{"formula": "Pt atom inserted into amorphous Al2O3", "case": "total charge +2, E_F halfway between the band edges, sample mean over cells with the metal at each cell's lowest-energy site", "xc": "PBEsol on r2SCAN geometries", "remark": "not checked against measurements; a learned potential made the glass", "incorporation energy with respect to bulk Pt [eV]": 3.65, "dissolution energy with respect to a free Pt atom [eV]": -2.76}
{"formula": "amorphous TiSi2O6", "case": "one H2O molecule, at one cell's lowest site, centred 2.46 Å from the nearest atom of the undisturbed glass, closest contact H to O 2.10 Å", "xc": "rev-vdW-DF2 on r2SCAN+rVV10 geometries", "remark": "not checked against measurements; a learned potential made the glass; bonds of the glass change", "E_sol (vs. free gas, < 0 if bound) [eV]": -0.95}